MACE-MPA-0+D3(BJ) (machine-learned potential) gives a neutral silver vacancy (VAg) in LiAgGa2S4 [#82] (32-atom host supercell, chemical potentials taken from the elemental phases) a formation energy of 0.95 eV.

r²SCAN+SOC gives neutral antisite indium on the gold sublattice (InAu) in AuAg2In [#164] (36-atom host supercell, chemical potentials taken from the elemental phases) (remark: doubtful) a formation energy of -0.16 eV.